## Mn₂YCaO₆ (No. 26)
r2SCAN results
bulk modulus B: 194 GPa

## Mn₃SiB (No. 187)
r2SCAN results
bulk modulus B: 149 GPa

## Zn₄Mn₄Ba₃As₄Te₅ (No. 115)
r2SCAN+rVV10 results
bulk modulus B: 50 GPa

## TlBaF5 (C2/c)
r2SCAN+rVV10 results
bulk modulus B: 83 GPa

## NaLiB4O7 (Fdd2)
r2SCAN results
bulk modulus B: 66 GPa

## GaZnPd₂Mn₂ (No. 123)
r2SCAN results
bulk modulus B: 117 GPa

## V₅O₆ (No. 151)
r2SCAN results
bulk modulus B: 178 GPa

## antimony arsenide (No. 55)
r2SCAN+rVV10 results
bulk modulus B: 27 GPa

## Mn₁₁Nb₂ZrHf₅ (No. 6)
r2SCAN results
bulk modulus B: 97 GPa

## La2MoO6 (P21/c)
r2SCAN results
bulk modulus B: 131 GPa

## ordered K₀.₅Li₀.₅O (No. 11)
r2SCAN results
bulk modulus B: 46 GPa

## ScFeZn₅O₈ (No. 160)
r2SCAN+U results
bulk modulus B: 162 GPa

## Ru₇CoSc₄Sb₄ (No. 215)
r2SCAN results
bulk modulus B: 189 GPa

## Ca₂CrSiO₇·3H₂O (No. 146)
r2SCAN+rVV10 results
bulk modulus B: 69 GPa

## BiIrSb (No. 14)
r2SCAN results
bulk modulus B: 115 GPa

## TiTa2N3 (R-3m)
r2SCAN results
bulk modulus B: 337 GPa

## V₂Ba₃O₇ (No. 11)
r2SCAN results
bulk modulus B: 90 GPa

## Ba2NiThO6 (Fm-3m)
r2SCAN results
bulk modulus B: 149 GPa

## CsTi3Bi3 (Immm)
r2SCAN results
bulk modulus B: 17 GPa

## V₃TiC₄ (No. 166)
r2SCAN results
bulk modulus B: 307 GPa

## CrAcGe₃ (No. 194)
r2SCAN results
bulk modulus B: 68 GPa

## Cr₃CAs (No. 63)
r2SCAN results
bulk modulus B: 111 GPa

## AlLuO₂F₂ (No. 15)
r2SCAN results
bulk modulus B: 156 GPa

## CoScAsTe (No. 156)
r2SCAN results
bulk modulus B: 66 GPa

## Zr2Nb4Mn7 (R-3m)
PBEsol results
bulk modulus B: 222 GPa

## Ti4B2N (P21/m)
r2SCAN results
bulk modulus B: 191 GPa

## murdochite (Cu₆PbO₈)
r2SCAN+U results
bulk modulus B: 140 GPa

## MnSrGe (No. 129)
r2SCAN results
bulk modulus B: 36 GPa

## Ti₄Cr₂Al₂Sr₇Si₂O₁₇ (No. 139)
r2SCAN results
bulk modulus B: 133 GPa

## PtGaO2 (R-3m)
r2SCAN results
bulk modulus B: 220 GPa

## Mn₄AgAsTe₃ (No. 25)
r2SCAN+rVV10 results
bulk modulus B: 29 GPa

## HfV(BO3)2 (R-3)
r2SCAN+U results
bulk modulus B: 161 GPa